Simulation summary

[HSE06] wurtzite cadmium selenide, Mo_Cd center, substituted fraction x = 1/18 (remark: doubtful): theoretical largest spacing between adjacent energy levels near the Fermi level = 1.181 eV, net spin magnetisation per cell = 2 Bohr magnetons, highest spin moment of any atom = 1.840 Bohr magnetons [experiment: undoped CdSe (P63mc): band gap = 1.74 eV (300 K)]
[PBEsol] Mn6BGe2 (P-62m), neutral V_Mn center (14-fold site), 27-atom simulation cell (remark: doubtful): D(E) averaged from about 0.4 eV below to about 0.4 eV above E_F = 0.884 states/eV per atom, near-E_F spin polarization = 37.23 %, net spin magnetisation per cell = 20.44 Bohr magnetons, highest spin moment of any atom = 2.542 Bohr magnetons
[B1WC] rock-salt InN (Fm-3m), Co substituting for In, 1 in 16: theoretical largest spacing between adjacent energy levels near the Fermi level = 1.087 eV, theoretical energy gap between occupied and unoccupied states = 1.087 eV [experiment: undoped InN (phase not stated): band gap = 0.7 eV (typical value)]
[BEEF-vdW] In5NP2As2 (Cm) (remark: doubtful: it includes the strain energy of another functional's geometry): formation enthalpy = -0.06 eV/atom
[PBEsol] Pb2CdS3 (Imm2), Se substituting for S (4-fold site), 1 in 15: ΔE_sub = 0.11 eV
[SCAN] CaWO4 (I41/a), Pb substituting for Ca, 25% Pb: theoretical largest spacing between adjacent energy levels near the Fermi level = 4.183 eV, theoretical energy gap between occupied and unoccupied states = 4.183 eV
[PBEsol] MoMn2Ga (P4/mmm), (110) surface, 4.2 Å slab (remark: doubtful): D(E) averaged from about 0.2 eV below to about 0.2 eV above E_F = 0.633 states/eV per atom, near-E_F spin polarization = -24.77 %, highest spin moment of any atom = 1.937 Bohr magnetons
[PBEsol] Cu7Al (Fm-3m), Pb_Al center, substituted fraction x = 1/4: ΔE_sub = 2.05 eV
[r2SCAN] Li2FeSiO4 (Pmn21), Cu substituting for Fe, 1 in 4: net spin magnetisation per cell = 13 Bohr magnetons, highest spin moment of any atom = 3.609 Bohr magnetons
[r2SCAN] MgNiF5 (C2/c), neutral O_i center, 28-atom simulation cell (remark: not the ground state): net spin magnetisation per cell = 4 Bohr magnetons, highest spin moment of any atom = 0.928 Bohr magnetons
[r2SCAN+D3(BJ)] InGaS2 (P63mc), sheet, 1 layer (remark: doubtful): EA = 4.35 eV
[BEEF-vdW] Ru4CuAl5 (P4/mmm): D(E) averaged from about 0.2 eV below to about 0.2 eV above E_F = 0.567 states/eV per atom
[HSEsol+SOC] Ta2AlC MAX phase, (10-10) surface, 5.3 Å slab: theoretical E_g = 0.00 eV [experiment: bulk Ta2AlC (211 MAX phase, P63/mmc): band gap = 0 eV (a metal, no gap)]
[LDA] V3Mo4 (R-3), Fe_Mo center (next to 2 Mo and 6 V), substituted fraction x = 1/16 (remark: doubtful: it includes the strain energy of another functional's geometry): ΔE_sub = 0.10 eV
[PBEsol+D3(BJ)] ordered GaP0.375As0.5Sb0.125 (Pm), neutral P_As center (site 3 of 4), 32-atom supercell, referenced to the pure elements (remark: doubtful: it includes the strain energy of another functional's geometry): energy of formation = -0.10 eV
[LDA] BaPt4Si4 (I4/m), (100) surface, 16.9 Å slab: electron work function = 4.48 eV